DFT results

the reaction SiCl₃(OSiH₃)(g) + e⁻ → SiCl₂(OSiH₃)⁺(g) + Cl⁻(g) + e⁻ was studied in CCSD(T)//ωB97X-D3(BJ) (remark: not checked against measurements), where its thermodynamic threshold energy at 0 K equals 8.56 eV.